Calculated properties

Task: estimate the HISS result for substitutional F at the O site in a-InGaZnO with In:Ga:Zn = 1:1:2 (at an O position whose bonds measured 1.79 and 1.85 Å to Ga and 1.94 Å to Zn before the defect was introduced) (remark: a learned potential made the glass; not checked against measurements; one site in one model; it settled at another place or with other bonds).
Answer: Fermi level, counted upwards from the conduction band minimum, at which the ion takes two electrons and parts into a neutral O vacancy and a distant ion (charge +1) 0.02 eV

Q: What does DD-r2SCAN give for the B_Si–Ge_Si pair in low quartz (silica) (spin-polarized, total moment 1 μB at charge state -2 and 0 μB at charge state -3, not the lowest-energy structure but a metastable one at charge state -3) (remark: one charge is never the lowest (negative U); the pair isn't bound at some charges; an unsure charge correction; such values missed their lab check)?
A: The reorganization energy in charge state -2, from the optimized geometry of charge state -3 is 2.24 eV and the reorganization energy in charge state -3, from the optimized geometry of charge state -2 is 2.62 eV.

Q: What does r2SCAN ΔSCF give for an O atom (neighbours Ga at 1.84 Å (which has 4 O), Ga at 1.86 Å (4 O), Zn at 2.13 Å (4 O), In at 2.62 Å (6 O)) in non-crystalline In–Ga–Zn oxide with [In]:[Ga]:[Zn] = 3:2:1 (pristine, quenched model 3) (remark: not checked against measurements; a learned potential made the glass)?
A: The E_B(O 1s) − ⟨E_B(O 1s, defect-free film)⟩ is 0.53 eV.

Q: What does PBEsol on HSE06 geometries give for the B_C–Cᵢ pair in carbon (space group Fd3̄m) (charge 0, spin 1/2, about Cs symmetry, nucleus: C with 4 C at 1.35 to 1.54 Å, 1.35 Å from the atom with the most spin)?
A: The ¹³C isotropic hyperfine parameter a_iso is -16.5 MHz, the ¹³C anisotropic hyperfine parameter b (A∥ = a + 2b) is 1.96 MHz and the site spin magnetisation (Voronoi-cell integration) is 0.012 electrons.

Q: What does r2SCAN+rVV10 give for the band of the symmetric C-H stretch of CH3 bonded to C (2 modes per cell) at the reacting site before the step ZnEt* → Zn* + Et* (earlier: ZnEt2 dissociates at its bond to Et) on pristine Ru(0001) (slab model with a cell area of 1.0 nm²)?
A: The average length of the bonds undergoing the stretching vibration is 1.096 Å and the Cartesian IFC between the bonded atoms in the bond direction is 29.0 eV/Å².

Task: estimate the HSE06 hybrid DFT result for Mg on Al's site next to Mg on Al's site in theta-Al2O3 (space group C2/m) (charge 0, spin 1, on the Al site with 6 O at a mean 1.93 Å and the Al site with 6 O at a mean 1.93 Å, about Ci symmetry, nucleus: O with 2 Al at 1.75 to 1.92 Å and 2 Mg at 2.01 to 2.06 Å, 2.83 Å from the atom with the most spin, mean of 2 alike).
Answer: a_iso(¹⁷O) -1.58 MHz, anisotropic part b of the ¹⁷O hyperfine interaction (A∥ = a_iso + 2b) -2.81 MHz, ¹⁷O quadrupolar coupling constant C_Q -1.95 MHz, asymmetry parameter η 0.42, site spin magnetisation (Voronoi-cell integration) 0.030 electrons and s-orbital spin population in the atom's PAW sphere 0.001 electrons

Q: What does PBEsol on r2SCAN geometries give for Rh on N's site in V2N (space group P-31m) (the lowest of the inequivalent sites) (remark: not checked against measurements)?
A: The heat of solution of rhodium (references: bulk Rh, N₂) is 6.56 eV.

Q: What does RPBE on r2SCAN geometries give for one impact of a neutral 25 eV Br atom on clean Si(100)-p(2×2) with buckled dimers (at normal incidence, aiming point 0.1 Å from the highest Si atom, line of incidence 0.10 Å from surface Si and 1.82 Å from Si at a depth of 1.4 Å, substrate at 0 K, when the force on the projectile peaks) (remark: not checked against measurements; one trajectory, not a mean)?
A: The system potential energy measured from that of the unperturbed target and the free projectile is 5.02 eV.

Q: What does DD-PBE0 on HSE06 geometries give for the Cl_O–Nb_Zr pair in baddeleyite (zirconia) (spin-1 defect with charge 0, at the oxygen site surrounded by 3 zirconium atoms at an average of 2.09 Å, symmetry close to C1)?
A: The total spin-up minus spin-down population of the Cl atoms is 0.05 electrons, the total spin-up minus spin-down population of the Nb atoms is 1.42 electrons, the total spin-up minus spin-down population of the O atoms is 0.40 electrons and the total spin-up minus spin-down population of the Zr atoms is 0.13 electrons.

Task: estimate the HSE06 hybrid DFT result for the C_O–Zr_Hf pair in monoclinic hafnium oxide (charge -1, spin 1/2, on the O site with 4 Hf at a mean 2.20 Å, about C1 symmetry, nucleus: O with 3 Hf at 2.04 to 2.15 Å, 2.92 Å from the atom with the most spin) (remark: this charge is never the stable one).
Answer: a_iso(¹⁷O) -7.57 MHz, anisotropic part b of the ¹⁷O hyperfine interaction (A∥ = a_iso + 2b) -3.77 MHz, ¹⁷O quadrupolar coupling constant C_Q -0.76 MHz, asymmetry parameter η 0.71, site spin magnetisation (Voronoi-cell integration) 0.024 electrons and s-orbital spin population in the atom's PAW sphere 0.001 electrons

Q: What does rev-vdW-DF2 give for the reaction CH3NC(CH3)NCH2* + O* → CH3NC(CH3)NCH* + OH* on Cu(111)?
A: The d(C–H) at the transition state for the bond being cleaved is 1.34 Å, the forming H-O bond distance at the TS is 1.29 Å, the rigid-slab imaginary frequency at the first-order saddle point, given as a positive number is 1309 cm^-1, the net Bader charge on the adsorbate in the activated complex is -1.15 e and the change in forward activation energy on including zero-point energy is -0.14 eV.

Q: What does binary-encounter-Bethe (BEB) theory on Hartree-Fock orbitals with an ωB97M-V threshold give for gaseous AsH2Cl (name: chloroarsine) (remark: this method missed its lab check)?
A: The maximum total electron-impact ionization cross section is 7.82 Å².

Q: What does r2SCAN meta-GGA give for an O atom (neighbours Ga at 1.86 Å (which has 4 O), Ga at 1.94 Å (5 O), Zn at 2.05 Å (4 O), Zn at 2.17 Å (4 O); 2.48 Å from the defect) at an O vacancy holding one H (charge -1; as H on metal; the missing O was bonded to 3 Ga and 1 Zn; nearest metals Ga at 1.5 Å, Ga at 1.8 Å, Zn at 2.2 Å, Ga at 2.4 Å and Zn at 3.4 Å) in non-crystalline In–Ga–Zn oxide with [In]:[Ga]:[Zn] = 1:4:1 (remark: such values missed their lab check; a learned potential made the glass; it may ionize in a larger cell; metals trap two of the electrons, and in HSE06 such forms are almost never as stable as charge +1)?
A: The ¹⁷O C_Q is -3.13 MHz and the electric field gradient asymmetry parameter is 0.45.

Task: estimate the rev-vdW-DF2 result for the band of the antisymmetric C-H stretch of CH3 bonded to Al and Mo (one mode per cell) at the reacting site after the step AlHMe2 → AlMe2* + H* on pristine Mo(110) (slab model with a cell area of 1.1 nm²) (remark: the product may have lower forms).
Answer: average length of the bonds undergoing the stretching vibration 1.104 Å

Task: estimate the ωB97X-D3(BJ) result for gaseous CoF(CO)2.
Answer: dipole moment 3.99 D

Task: estimate the RPBE//rev-vdW-DF2 result for OCHCC(O)O on Ir(100) (remark: the same calculation in rev-vdW-DF2 missed its lab check).
Answer: formation energy referenced to gas-phase H₂O, CH₄ and H₂ 5.57 eV

Q: What does BEEF-vdW on rescaled rev-vdW-DF2 geometries give for S_Si in Ti₅Si₃(0001) (Si/Ti-terminated, site depth 2.6 Å) (remark: the same calculation in rev-vdW-DF2 missed its lab check on pure metals)?
A: The S_Si defect formation energy with chemical potentials from gas-phase H₂S minus H₂ for S and the elemental solid for Si is -0.52 eV.

Task: estimate the r2SCAN meta-GGA result for the Gaᵢ defect in molybdenum mononitride (space group Pnma) (remark: not checked against measurements; the perfect host can distort, which makes this less sure; it pushes an atom of N off its site).
Answer: dissolution energy of Ga, referenced to bulk Ga 7.78 eV

Q: What does LC-ωPBE-D3(BJ)/SMD//B3LYP-D4 give for the aqueous cleavage of the Si-Si bond of Si(OH)3-SiH2CH3 (a cluster model of carbon-doped silicon) by water (3 additional explicit water molecules, pure water, associative pathway, not the lowest one found) (remark: this method missed its lab check)?
A: The ΔG‡ at 25 °C (maximum rise in G from the reactants or any prior minimum) is 141.1 kJ/mol.

Q: What does r2SCAN meta-GGA give for an O atom (bonded to 2 In and 1 Ga; 2.28 Å from the defect) at an O vacancy (charge +2; the missing O was bonded to 3 In and 1 Ga; nearest metals In at 2.0 Å, In at 2.0 Å, Ga at 2.2 Å, In at 2.6 Å and Ga at 3.7 Å) in a-InGaO (In:Ga = 3:1) (remark: such values missed their lab check; a learned potential made the glass)?
A: The ¹⁷O C_Q is 6.21 MHz and the electric field gradient asymmetry parameter is 0.33.

Q: What does r2SCAN+rVV10 give for the reaction N-H* + Al(OiPr)3 → N-Al(OiPr)2* + iPrOH (first ligand exchange) on β-Si3N4(0001) with 6.0 NH2 and 6.0 NH per nm² (1.50 nm² cell) (remark: this method missed its lab check on barriers; the path ends above the lowest product, and the step's own rise may be far lower)?
A: The overall ΔE‡ including the desorption step (greatest rise from any state to any that follows it) is 2.35 eV.

Q: What does LAK on r2SCAN geometries give for an O atom (bonded to 1 Ga and 2 Zn; 2.82 Å from the defect) at an O vacancy holding one H (charge +1; as H on metal; the missing O was bonded to 1 Ga and 2 Zn; nearest metals Ga at 1.8 Å, Zn at 1.9 Å, Zn at 2.4 Å, Zn at 3.3 Å and Zn at 3.4 Å) in amorphous Ga-Zn oxide (Ga:Zn = 1:2) (remark: such values missed their lab check; a learned potential made the glass)?
A: The ¹⁷O C_Q is 4.28 MHz.

Q: What does ωB97M-V//ωB97X-D3(BJ) give for the reactant adduct in the vapor-phase ligand-exchange step GaF₃ + SiH(CH₃)₃ → GaHF₂ + SiF(CH₃)₃ (2S+1 = 1) (remark: not checked against measurements)?
A: The enthalpy relative to the separated reactants at 298 K is -67.2 kJ/mol.

Q: What does HSE06 hybrid DFT give for the Pdᵢ defect in wurtzite beryllium oxide (space group P6₃mc)?
A: The minimum Pd–O interatomic distance in charge state +4 is 1.92 Å, the minimum Pd–O interatomic distance in charge state +3 is 1.94 Å, the minimum Pd–O interatomic distance in charge state +2 is 1.86 Å, the minimum Pd–O interatomic distance in charge state +1 is 1.94 Å, the minimum Pd–O interatomic distance in charge state 0 is 1.89 Å and the minimum Pd–Be interatomic distance in charge state -2 is 2.00 Å.

Task: estimate the r2SCAN meta-GGA result for an O atom (bonded to 1 In and 3 Zn; 2.84 Å from the defect) at an O vacancy holding one H (charge -1; as H on metal; the missing O was bonded to 4 Zn; nearest metals Zn at 1.8 Å, Zn at 1.8 Å, Zn at 2.0 Å, Zn at 2.1 Å and Zn at 2.9 Å) in amorphous In-Zn oxide (In:Zn = 1:2) (remark: not checked against measurements; a learned potential made the glass; it may ionize in a larger cell; metals trap two of the electrons, and in HSE06 such forms are almost never as stable as charge +1; without the cell's charged background, about 0.2 eV higher per unit of positive charge; with the core hole its sign may differ).
Answer: initial-state chemical shift of the O 1s binding energy from its mean in the defect-free film -0.07 eV and initial-state ΔBE(O 1s) vs. the same atom without the defect -0.01 eV

Task: estimate the r2SCAN meta-GGA result for the As_Si–Cᵢ pair in 4H-silicon carbide (4H polytype, charge 0, Cs symmetry, local vibrational mode: the 2nd highest of 2, mostly of atoms other than the defect's C, in a phonon gap).
Answer: modal KE fraction (nearby C, higher value of 2) 0.20, fraction of the mode's kinetic energy on a nearby C atom (smaller contribution of 2 such atoms) 0.18, fraction of the mode's kinetic energy on one C atom 1.40 Å from the defect C atom 0.18, fraction of the mode's kinetic energy on a Si atom 2.20 Å from the defect's C atom 0.06, fraction of the mode's kinetic energy on a Si atom 2.19 Å from the defect's C atom 0.06 and fraction of the mode's kinetic energy on a Si atom 1.98 Å from the defect's C atom 0.05

Task: estimate the r2SCAN meta-GGA result for an O atom (bonded to 4 Ga; to 3 Ga without the defect; 2.81 Å from the defect) at an O vacancy holding one H (charge +1; as H on metal; the missing O was bonded to 1 In and 2 Ga; nearest metals Ga at 1.7 Å, Ga at 1.8 Å, In at 2.6 Å, Ga at 3.3 Å and In at 3.7 Å) in a-InGaO (In:Ga = 1:5) (remark: not checked against measurements; a learned potential made the glass; without the cell's charged background, about 0.2 eV higher per unit of positive charge; with the core hole its sign may differ).
Answer: initial-state chemical shift of the O 1s binding energy from its mean in the defect-free film 0.59 eV and initial-state ΔBE(O 1s) vs. the same atom without the defect 0.58 eV

Task: estimate the DD-PBE0 on HSE06 geometries result for the Ga_In–Ga_In pair in cubic indium oxide (charge +1, spin 1/2, on the In site with 6 O at a mean 2.18 Å and the In site with 6 O at a mean 2.19 Å, about C1 symmetry, nucleus: In with 6 O at 2.13 to 2.27 Å, 4.78 Å from the atom with the most spin) (remark: the isotropic part lacks core polarization).
Answer: ¹¹⁵In isotropic hyperfine constant -35.9 MHz and axial component of the ¹¹⁵In hyperfine tensor, (A∥ − a_iso)/2 1.59 MHz

Task: estimate the HISS + one-dimensional multiphonon theory with HSE06 coupling result for the Li_Zn–Sn_Ga pair in IGZO (space group P2/m) (cation-ordered cell, M = 1 μB at charge +1, M = 0 μB at charge 0) (remark: other routes probably dominate; such values missed their lab check badly, and real capture can be far faster).
Answer: electron trapping cross-section at 300 K, direct multiphonon mechanism, trap charge +1 before capture 6.6e-24 cm²

Q: What does r2SCAN+rVV10 give for one Kr atom in amorphous Sc₂O₃ network (site of lowest insertion energy in one supercell, nearest atom of the unperturbed glass 0.8 Å from its center, tightest contact Kr–O 2.69 Å, thermal motion neglected) (remark: a learned potential made the glass; bonds of the glass change)?
A: The krypton partial charge from Bader analysis is -0.01 e, the greatest distance moved by any atom of the glass is 1.89 Å, the ΔE_strain of the amorphous host is 1.33 eV and the strain energy not recovered on removing the gas is 0.20 eV.

Q: What does optB88-vdW//rev-vdW-DF2 give for RuCl₂* on Al/Ru-terminated RuAl(110) (remark: the same calculation in rev-vdW-DF2 missed its lab check)?
A: The formation energy, ΔE_form, using solid Ru, HCl gas and H₂ gas as references is -1.45 eV.

Task: estimate the HSE06-D3(BJ)//r2SCAN+rVV10 result for the reaction Mg(tfac)2* → Mg vacancy + Mg(tfac)2(g) (tfac = trifluoroacetylacetonate) at a top Mg atom (originally bonded to 5 Cl) on MgCl₂(101̄4) (in-plane supercell area: 1.56 nm2) (remark: not checked against measurements).
Answer: ΔE_des of the etch product 2.35 eV